Within HSE06, rhombohedral B<sub>2</sub>CaO<sub>6</sub>Ti (space group R-3c) is found to have a V/N of 10.5 Å3/atom.